Computed values

formula; space group; theory; density of states within about 0.4 eV of the Fermi level [states/eV per atom]
TiNbGe2Si2; #5; DFT-PBE; 0.324